Crystal, Symmetry, Case, Method, Remark, Result
Sc4Pt2CuZn, R-3m, -, r2SCAN+SOC, -, DOS near EF (about ±0.2 eV) 0.544 states/eV per atom
CsGaCl3, P-1, "(010) slab, 6.6 Å thick", PBEsol+D3(BJ), doubtful: it includes the strain energy of another functional's geometry, surface energy σ 0.19 J/m²
RhPdBi4, P4/mmm, -, HSE06 hybrid DFT, -, DOS near EF (about ±0.2 eV) 0.376 states/eV per atom
NaBTiO4, I-4, "Sr substituting for Na, 1 in 5", GGA-PBEsol, -, total spin moment ms of the cell 1 Bohr magnetons; max. atomic spin moment ms 0.269 Bohr magnetons